DFT results

At the r2SCAN+rVV10 level, Sn$_2$PtSe$_6$ (space group P-31m) (+1.5% biaxial strain in the (0001) plane) shows an ε$_⊥$ (normal to the (0001) plane) of -1.655 %.

At the HSE level, α-WSnO$_4$ (+1% biaxial strain in the (001) plane) shows an E$_{strain}$ of 1.306 meV atom⁻¹ and a mean in-plane stress σ$_∥$ (positive = tensile) of 1.512 GPa.

According to GW (G0W0 from HSE06), InAl$_3$P$_2$As$_2$ (space group Cmm2) has a theoretical lowest direct band-gap energy E$_{dir}$ of 2.092 eV.

At the r2SCAN+rVV10 level, WSTe (space group C2/m) shows a lowest ω$_{opt}$(Γ) (< 0 if imaginary) of -190.1 cm⁻¹.